ωB97X-D3(BJ) run on first-order saddle point on the gas-phase ligand-exchange pathway from TiBr4 + Ga(CH3)3 to Ti(CH3)Br3 + Ga(CH3)2Br, S = 0 pathway, step 1 of 2 finished: r_Ga–Br (bond formed during the reaction) = 2.51 Å, Mayer bond order (MBO) of the Ga–Br bond created during the reaction = 0.42